Computed values

the ruthenium–lead neutral-atom pair in isolation (interaction energy as a fraction of the bare internuclear repulsion, lowest state identified) was studied in scalar-relativistic r²SCAN (remark: not checked against measurements; lacks spin-orbit coupling, which matters here), where its Coulomb screening function at an internuclear distance of 1.1 Å equals 0.00413, its Coulomb screening function at an internuclear distance of 1.2 Å equals 0.00296, its Coulomb screening function at an internuclear distance of 1.3 Å equals 0.00211, its Coulomb screening function at an internuclear distance of 1.4 Å equals 0.00148, its Coulomb screening function at an internuclear distance of 1.5 Å equals 0.00102 and its Coulomb screening function at an internuclear distance of 1.6 Å equals 0.000693.

Ru migration by the vacancy mechanism in NiSi (Pnma) (on Ni's site, paired with a vacancy of Ni, axes b < a < c) was studied in optB86b-vdW on r²SCAN geometries (remark: not checked against measurements; activation energies built on it missed their lab check), where its migration energy along [100] equals 2.73 eV, its upper-bound activation energy for migration in three dimensions equals 2.91 eV and its highest saddle-point energy for solute jumps, relative to the most stable solute–vacancy pair equals 2.91 eV.